Simulation summary

According to unimolecular rate theory on PBE0-D3(BJ), gaseous WCl3 (10 Pa in 100 Pa of N2) (remark: the same calculation in ωB97M-V missed its lab check on main-group rates; a ground state's spin is unsure) has a lg(k_upper / s⁻¹) at 100 °C, one-step unimolecular decomposition, sum over channels of -45.2, a lg(k_upper / s⁻¹) at 200 °C, one-step unimolecular decomposition, sum over channels of -33.0, a lg(k_upper / s⁻¹) at 300 °C, one-step unimolecular decomposition, sum over channels of -25.0 and a lg(k_upper / s⁻¹) at 400 °C, one-step unimolecular decomposition, sum over channels of -19.5.
According to r2SCAN meta-GGA, Ru on Ti's site in tetragonal BaTiO3 (space group P4mm) (remark: the perfect host is probably unstable at 0 K) has a d_min(Ru–O), q = -2 of 2.08 angstrom and a distance of the Ru atom from the lattice site, charge -2 of 0.13 angstrom.
According to r2SCAN-D4//ωB97X-D3(BJ), the gas-phase dissociative electron attachment e⁻ + WOCl4(PMe3) → WCl4(PMe3) + O⁻ (remark: not checked against measurements) has a thermochemical reaction threshold ΔE(0 K) of 4.32 eV.
At the rev-vdW-DF2 level, the dissociation step *CH3NH2 → *CH3 + *NH2 on the (111) facet of Cu shows a breaking C-N bond distance at the TS of 2.14 angstrom, an abs(ν_imag) at the TS, rigid slab of 505 1/cm, a total net Bader charge of the adsorbed species in the TS geometry of -0.18 e and a ZPVE correction to the forward barrier height of -0.16 eV.
At the PBEsol ΔSCF on r2SCAN+rVV10 geometries level, a C atom (bonded to 3 H and Al; C-Al 1.99 Å) of intact adsorbed AlMe3 on a-HfO2 functionalized with OH at 6.7 groups/nm² (at a coverage of 0.84/nm²) (remark: not checked against measurements; one small patch, and a learned potential made the glass; a bond of the surface opens) shows a C 1s binding energy shift relative to C bonded to 3 H and Al in gas-phase trimethylaluminum of -1.51 eV.
According to RPBE + dilute-defect thermodynamics with r2SCAN vibrations, a silicon antisite on the niobium site in NbSi2 (space group #180) (remark: not checked against measurements) has a base-10 logarithm of the equilibrium number of defects per lattice site at 400 °C in the stoichiometric compound of -21.4, a log10 of the equilibrium defect site fraction (per lattice site) at 400 °C, 0.2 at.% Nb excess of -41.2 and a log10 of the equilibrium defect site fraction (per lattice site) at 400 °C, 0.2 at.% Si excess of -2.7.
At the r2SCAN with a full core hole level, an O atom (neighbours Ga at 1.88 Å (which has 3 O), In at 2.12 Å (6 O), In at 2.17 Å (6 O); 3.1 Å from the defect) at an O vacancy (charge 0; the missing O was bonded to 1 In and 2 Ga; nearest metals Ga at 1.5 Å, Ga at 1.6 Å, In at 2.3 Å, In at 3.5 Å and Ga at 3.6 Å) in amorphous InGaO_x (In/Ga = 1/1) (1 eV broadening, energies calibrated against the measured ZnO peak) (remark: such values missed their lab check; a learned potential made the glass; includes a lasting rearrangement of the glass) shows an oxygen K-edge XAS onset (0.25 Mb cross-section threshold) of 531.68 eV, a centre of gravity of the oxygen K-edge X-ray absorption spectrum over 528–548 eV of 538.12 eV, an energy position of peak 1 of 3 in the O K-edge X-ray absorption near-edge structure of 533.5 eV, an energy position of oxygen K-edge XANES peak 2 of 3 of 536.3 eV and an energy of the 3rd of 3 peaks in the O K-edge XAS spectrum of 539.6 eV.
At the RPBE ΔSCF on r2SCAN+rVV10 geometries level, a C atom (bonded to H and 3 C; one of 3 alike) of gaseous tris(isopropylcyclopentadienyl)lanthanum (La(iPrCp)3) (molecule in vacuo) (remark: its lab check passed, but lacked some of these elements) shows an EB(C 1s) (E_vac = 0, calibrated to one experimental line) of 290.49 eV and a ΔEB(C 1s) relative to C bound to 4 H in CH4(g) of -0.35 eV.